First-principles data

Mn3Pb (space group P63/mmc) by GGA-PBEsol (remark: doubtful) => mean density of states in a window of roughly ±0.2 eV centred on EF 1.390 states/eV per atom, spin polarization near the Fermi level 41.23 %
Y2GaAg (space group Fm-3m) by r²SCAN (remark: doubtful: two programs disagree under PBEsol) => EPC constant λ 0.350
K2Na2TiTe4 (space group C222), +1% biaxial strain in the (100) plane by HISS => theoretical Eg^dir 2.583 eV, energy relative to the unstrained structure 0.353 meV atom⁻¹, avg. in-plane stress (+ = tension) 0.134 GPa
K2Cd2OSe2 (space group C2/m) by r²SCAN => lowest optical phonon frequency at Γ (imaginary shown as negative) 63.34 cm-1
ScZn2SbS6 (space group R3) by SCAN+rVV10 (remark: doubtful) => CBM effective mass 0.69 m₀
NiWF6 (space group R-3) by GGA-PBEsol => lowest optical phonon frequency at Γ (imaginary shown as negative) 112.9 cm-1
In2LuAlSe2S4 (space group P1) by HSE (remark: doubtful: it includes the strain energy of another functional's geometry) => ΔE_mix vs. R3 In2LuAlS6 and R3 In2LuAlSe6 8.297 meV atom⁻¹
Sr2YS3 (space group P-3m1) by HSEsol => mean density of states in a window of roughly ±0.2 eV centred on EF 0.222 states/eV per atom
KHS (space group P21/m), +2.4% biaxial strain in the (001) plane by LDA (remark: doubtful: it relaxed to a cell whose proportions differ from the given one's by over 8%) => energy relative to the unstrained structure 3.579 meV atom⁻¹, avg. in-plane stress (+ = tension) 1.087 GPa
InGaSe3 (space group Cc) by r²SCAN => E_f -0.7 eV atom⁻¹
LaPdSi (space group P63/mmc) by LAK => E_f -0.9 eV atom⁻¹
PdSi2 (space group Fm-3m) by GAM => atomic volume 15 Å^3/atom
TaNbAl (space group I4mm) by SOGGA => E_f -0.1 eV atom⁻¹
CaLaYAg (space group P4mm) by r²SCAN => E_f -0.1 eV atom⁻¹
FrTl2NbSe4 (space group I-42m) by r2SCAN+D3(BJ)-ATM => E_f -0.9 eV atom⁻¹
MgTiN2 (space group R-3m), at 3 GPa by HSE => theoretical bandgap 1.3 eV
MgZnCuInS4 (space group I-4) by r2SCAN+D4 => direction-averaged optical dielectric constant 5.954, polarization-averaged long-wavelength refractive index 2.440
ordered Zr0.5Ti0.5Au4 (space group P4/m) by r2SCAN+rVV10 => mean density of states in a window of roughly ±0.4 eV centred on EF 0.536 states/eV per atom
Mg2BN2Br (space group C2/c) by r²SCAN => E_f -1.3 eV atom⁻¹
Zn3HgS4 (space group P-43m) by HSE => E_f -0.8 eV atom⁻¹
Rh5Zn (space group P4/mmm) by SevenNet-0 (machine-learned potential) => lowest optical phonon frequency at Γ (imaginary shown as negative) 59.37 cm-1
In3BN3P (space group P3m1), -1% biaxial strain in the (11-20) plane by GGA-PBEsol => atomic volume 14 Å^3/atom
TiMo3Si2C6 (space group P3m1), -1.5% uniaxial strain along [0001] by r²SCAN => average lateral strain 0.485 %
BaGa2 (space group Fd-3m) by GGA-PBEsol => atomic volume 24 Å^3/atom